Computed values

| compound | space group | system | theory | result |
|---|---|---|---|---|
| PdCrO4 | Cmcm | - | r²SCAN+rVV10 | bulk elastic modulus 61 GPa |
| Be2As2O7 | P1 | - | r²SCAN+rVV10 | ΔHf -1.92 eV/atom |
| KAlSeS | Pna21 | - | DFT (PBE) | atomic volume 28.2 A^3/atom |
| L10 FeNi | P4/mmm | - | DFT (PBE) | magnetization μ_0M (PBE) 1.71 T |
| KFe2Se2 | I4/mmm | - | DFT (PBEsol) | density ρ 5.46 g cm⁻³; density of states at the Fermi energy 0.47 per eV per atom |
| Ta2Fe3Co | P63/mmc | - | r2SCAN meta-GGA | density ρ 12.20 g cm⁻³; decomposition energy ΔEd (compound minus competing phases) 44 meV per atom; cohesive energy (E_coh) 5.87 eV/atom; density of states at the Fermi energy 1.00 per eV per atom |
| Rb2MnCl6 | Fm-3m | - | r2SCAN meta-GGA | magnetic moment per atom 0.00 Bohr magnetons per atom |
| Al2CrS4 | I-4 | - | r2SCAN meta-GGA | max. atomic moment 3.36 Bohr magnetons; volume magnetization μ0M 0.00 T; ferromagnetic stabilization energy relative to the lowest competing magnetic order -1 meV per magnetic atom |
| LiTeF5 | P4/n | - | r²SCAN+D4 | calculated smallest direct gap 5.95 eV |
| Li2H2SeS | Pma2 | - | derived from G0W0 with the Bethe-Salpeter equation (from r²SCAN) | calculated absolute difference between the optical band gap and 5.2 eV 0.28 eV |
| TaCoSi | Cmcm | no spin | r2SCAN meta-GGA | G 157 GPa; modulus of elasticity 393 GPa |
| (PCl3)(BrCl) | P1 | - | HSE06+D3 | atomic volume 31.8 A^3/atom |